Within vdW-DF2, SiH2(NEt2)2 adsorbed on bare Pd(111) (coverage 0.61 per nm², reacted: split into SiC8H21N2 (on Pd) and H (on Pd), 1 Si-H bond opened) (remark: the same calculation in r2SCAN+rVV10 missed its lab check; other products may be lower) is found to have a reactive adsorption energy from the gas (negative if exothermic) of -1.88 eV.
gaseous Sc(SMe)2 (name: bis(methanethiolato)scandium) was studied in ωB97M-V//ωB97X-D3(BJ) (remark: not checked against measurements), where its adiabatic ionization energy equals 6.06 eV.
W substituting for Hf next to Mg substituting for Hf in baddeleyite-type HfO2 (charge -2, spin 1, about C1 symmetry, nucleus: Hf with 7 O at 2.04 to 2.25 Å, 3.42 Å from the atom with the most spin) was studied in hybrid DFT (HSE06), where its net spin on the atom (in its Voronoi cell) equals 0.006 electrons and its net d spin on the atom (in its PAW sphere) equals 0.005 electrons.
Brittle cleavage along a (111) sheet of Te solutes occupying Ir lattice sites in Ir [Fm-3m] (Te coverage 3.91 atoms nm⁻² or 1 per 4 primitive 1×1 cells, no net cell charge, cleavage through a 2.22 Å interlayer gap) was studied in DFT (r2SCAN), where its rigid separation energy (at a rigid opening of 0.25 Å) equals 0.403 J/m², its rigid separation energy (at a rigid opening of 0.45 Å) equals 0.987 J/m², its rigid separation energy (at a rigid opening of 0.65 Å) equals 1.574 J/m², its rigid separation energy (at a rigid opening of 0.9 Å) equals 2.196 J/m², its rigid separation energy (at a rigid opening of 1.4 Å) equals 3.004 J/m² and its rigid separation energy (at a rigid opening of 2.2 Å) equals 3.527 J/m².
Within r2SCAN+rVV10, a Pt monomer on W(100) (remark: the slab's magnetism may be an artefact) is found to have a distance to the nearest W atom (at its lowest site) of 2.57 Å, a height above the clean surface's outermost atom (at its lowest site) of 1.40 Å, a Bader charge (at its lowest site) of -1.01 e and a magnitude of its Hirshfeld spin moment (at its lowest site) of 0.01 μB.
Within HSE06 on r2SCAN geometries, an O atom (bonded to 2 In and 1 Ga; 2.47 Å from the defect) at an O vacancy (charge 0; the missing O was bonded to 3 Ga; nearest metals Ga at 1.5 Å, Ga at 1.6 Å, Ga at 2.4 Å, In at 3.4 Å and Ga at 3.4 Å) in amorphous In-Ga-O with In:Ga = 1:1 (remark: such values missed their lab check; a learned potential made the glass; the sign means little, as η is near 1) is found to have a quadrupole coupling C_Q of ¹⁷O of 4.00 MHz.
Within optB88-vdW//rev-vdW-DF2, the reaction Zr(N(CH3)2)(Cp)* → Zr(Cp)* + N(CH3)2* on Al-terminated D023-ZrAl3(110) (remark: this method puts whole depositions too far uphill) is found to have a reaction energy (each species adsorbed separately) of -0.36 eV.
Within r2SCAN+rVV10, a top Hf atom (originally bonded to 6 F; already out on the surface, 6.3 Å from its lattice site) carrying 1 NH2 (the surface has 1 F fewer) on fluorinated monoclinic HfO2(-111), with 18.3 F per nm² (in a rebuilt form of the surface, 1.31 nm² cell) (remark: the surface has many rebuilt forms, and lower ones may exist; the surface is metastable, as it has a lower form) is found to have a Bader charge of the Hf atom of 2.82 e, a total Bader charge of the ligands of -0.57 e, an outward displacement of the Hf atom of 0.02 Å, a length of the Hf atom's shortest bond to the surface of 2.18 Å and a number of the Hf atom's remaining bonds to the surface of 2.
Within DD-RSH-CAM, Be substituting for Dy in Dy2O3 [Ia-3] (Wyckoff 8a site, 6-fold coordinated by O, mean neighbour distance 2.28 Å) (remark: this charge state isn't settled) is found to have a distance from the Be atom to its nearest neighbour, O (charge +3) of 1.62 Å, a displacement of the Be atom from the lattice site (charge +3) of 0.91 Å, a distance from the Be atom to its nearest neighbour, O (charge +2) of 1.61 Å, a displacement of the Be atom from the lattice site (charge +2) of 0.91 Å, a distance from the Be atom to its nearest neighbour, O (charge 0) of 1.58 Å and a displacement of the Be atom from the lattice site (charge 0) of 1.06 Å.
Within r2SCAN+rVV10, the C_S defect in freestanding single-layer 2H-MoS2 at +4% biaxial strain (remark: a lower bound, as the guest's own compounds aren't counted; not checked against measurements) is found to have a formation energy when neutral (Mo-rich, with C from graphite) of 2.50 eV and a formation energy when neutral (S-rich, with C from graphite) of 3.82 eV.
Within RPBE//rev-vdW-DF2, the reaction CH3CNCH(CH2)CH2* → CH2CH(CH2)N* + CH3C* on Al-terminated NiAl(100) is found to have an activation barrier from the adsorbed reactant of 0.67 eV.
gaseous AlH(CF3) (name: hydrido(trifluoromethyl)aluminium) was studied in binary-encounter-Bethe (BEB) theory on G0W0 levels//ωB97X-D3(BJ) (remark: not checked against measurements), where its electron energy at the peak of the ionization cross section equals 91 eV.
polar orthorhombic (Pca21) HfO2 with Gd on 6.25% of the cation sites and compensating vacancies on 1.56% of the O sites (clamped to the polar phase's (111) plane at -3% biaxial strain, in its own lowest orientation, one quasi-random Hf30Gd2O63 cell) was studied in r2SCAN+rVV10 (remark: not checked against measurements), where its energy relative to the polar Pca21 film equals -3.5 meV per formula unit.
gaseous Si(SiH3)Cl3 (name: trichloro(silyl)silane) was studied in binary-encounter-Bethe (BEB) theory on G0W0 levels//ωB97X-D3(BJ) (remark: not checked against measurements), where its electron energy at the peak of the ionization cross section equals 66 eV.
Interstitial H next to a Zr vacancy defect in zircon-type ZrSiO4 (charge -1, C1 symmetry, local vibrational mode: the 3rd highest of 3, in a phonon gap) was studied in DFT (r2SCAN) (remark: may lie within the host's longitudinal optical band), where its share of the mode's kinetic energy (on an O 1.49 Å from the defect's O) equals 0.38, its share of the mode's kinetic energy (on a nearby Si) equals 0.28 and its share of the mode's kinetic energy (on the defect's O) equals 0.18.
an extra C atom in amorphous Ta36Si14N50 (in one cell, at the highest saddle of the easiest endless path, with nearby atoms N 1.37, Ta 2.05, Ta 2.15, Ta 2.43 Å away, without zero-point energy) was studied in PBEsol on rescaled r2SCAN geometries (remark: not checked against measurements; a most stable site has a host atom moved to another place, and a lower one may have been missed; for H in metallic glasses such barriers are mostly above the measured ones; a learned potential made the glass), where its activation energy of diffusion equals 3.40 eV.
A surface Ru atom (bonded to 9 Ru, and to C of the adsorbate; 1.2 Å below the adsorbate-free surface's top heavy atom) beside reacted Hf(MeCp)2Me(OMe) (split into C13H17HfO (on O) and CH3 (on Ru)) on Ru(0001)-p(2×2)-O (θ = 1/4, hcp sites) (surface concentration Γ = 0.57 nm⁻²) was studied in r2SCAN+rVV10 (remark: other products may be lower), where its shortest bond length Ru-Ru equals 2.58 Å, its longest bond length Ru-Ru equals 2.71 Å and its bond length Ru-C (to the adsorbate) equals 2.13 Å.
Within BEEF-vdW on rescaled rev-vdW-DF2 geometries, subsurface interstitial N under the Si-terminated MnP-type RhSi(011) surface (axes b < a < c, the most weakly bound atom of an adsorbed layer of 5.1 N atoms/nm² (4 per cell), with the others left on the surface, most stable site 2.15 to 4.3 Å deep) (remark: the same calculation in rev-vdW-DF2 missed its lab check on pure metals; reference state: metastable, as a structure with another adatom moved lies lower) is found to have an energy relative to N on the surface of 0.87 eV.
CH3CH2OH(ads) → CH3CH2O(ads) + H(ads) on Mo(110) at a C6H6 precoverage of 1.7 nm⁻² (simulation cell of 1.75 nm² in the surface plane) was studied in rev-vdW-DF2, where its O-H distance in the transition state (breaking bond) equals 1.18 Å, its magnitude of the transition state's imaginary frequency (rigid slab) equals 1036 cm-1, its net Bader charge on the adsorbate in the transition state equals -0.38 e and its zero-point correction to the forward barrier equals -0.17 eV.
Within r2SCAN+rVV10 on rescaled rev-vdW-DF2 geometries, H in place of one Co atom 4.0 Å below the ferromagnetic Co(0001) surface (H sits at the side of the vacancy, whose formation is included) (remark: the same calculation in rev-vdW-DF2 missed its lab check on pure metals) is found to have a substitution energy (H taken from gaseous ½ H2, Co returned to ferromagnetic solid Co) of 1.96 eV.
An O atom (of a hydroxyl; neighbours Ga at 1.85 Å (which has 4 O), Ga at 2.09 Å (5 O); H at 0.987 Å; 0.99 Å from the defect) at interstitial H (charge +1; as a hydroxyl; nearest metals Ga at 2.3 Å, Ga at 2.4 Å, Ga at 2.6 Å, Zn at 2.6 Å and Zn at 3.0 Å) in amorphous Ga-Zn-O with Ga:Zn = 2:1 was studied in LAK with a full core hole on r2SCAN geometries (remark: such values missed their lab check; a learned potential made the glass), where its shift of the onset of the O K-edge absorption (relative to the same atom without the defect) equals 1.28 eV and its shift of the centroid of the O K-edge absorption (relative to the same atom without the defect) equals 0.41 eV.
Within DFT (r2SCAN), Sb-doped CdTe (F-43m, 9.0×10²⁰ cm⁻³, 6.25% of Te sites substituted) (ordered neutral dopants, lattice constants fixed at pristine r2SCAN+rVV10 values) (remark: the same calculation in HSE06 missed its lab check) is found to have a change from spin-orbit coupling in the optical effective mass (undoped host with as many holes in rigid bands) of 15 %.
Within DFT (r2SCAN), vacancy-mediated K diffusion in Ru2Al3 [I4/mmm] (Ru-site substitutional–vacancy pair, vacancy also on the Ru site) (remark: not checked against measurements; activation energies built on it missed their lab check) is found to have a migration barrier (within the (001) plane) of 4.35 eV, a upper bound on the migration barrier (in all three dimensions) of 8.22 eV and a top of the highest hop in which the guest moves (above the lowest guest-vacancy pair) of 4.35 eV.
the pre-reactive complex in the gas-phase reaction of MoI4 with (CH3)2NNH2 forming Mo(CH3N(CH3)NH)I3 and HI (triplet state) was studied in ωB97M-V//ωB97X-D3(BJ) (remark: not checked against measurements), where its enthalpy at 298 K relative to the separated reactants equals -95.7 kJ/mol.